According to GGA-PBE, TiSiC2 [R3m] (+2% uniaxial strain along [0001]) has a lowest optical phonon frequency at Γ (imaginary shown as negative) of 167.5 1/cm.
At the GGA-PBE level, NiAs-type titanium monoselenide shows a lowest optical phonon frequency at Γ (imaginary shown as negative) of 166.1 1/cm.
According to MACE-MPA-0 (machine-learned potential), InAlSb2 [R3m] (at 0.5 GPa) has a lowest optical phonon frequency at Γ (imaginary shown as negative) of 39.75 1/cm.
According to PET-OMat-S (machine-learned potential), Cs2CoAsI [Ima2] has a lowest optical phonon frequency at Γ (imaginary shown as negative) of -29.75 1/cm.
According to PET-OMat-S (machine-learned potential), Ti5ZrN6 [P-3m1] has a lowest optical phonon frequency at Γ (imaginary shown as negative) of 103.8 1/cm.
According to GGA-PBE, ZrCo3B2 [P6/mmm] (+2% [11-20] uniaxial strain) has a lowest optical phonon frequency at Γ (imaginary shown as negative) of 143.7 1/cm.
At the MACE-MPA-0 (machine-learned potential) level, Pb2HfSnO6 [Pmm2] shows a lowest optical phonon frequency at Γ (imaginary shown as negative) of -57.67 1/cm.
According to PET-OMAD-S (machine-learned potential), Re3MoO12 [P4/mmm] has a lowest optical phonon frequency at Γ (imaginary shown as negative) of 37.62 1/cm.